When monoclinic CsSeS (space group C2/c, No. 15) is calculated with r2SCAN+rVV10, the E_form is -0.81 eV atom⁻¹.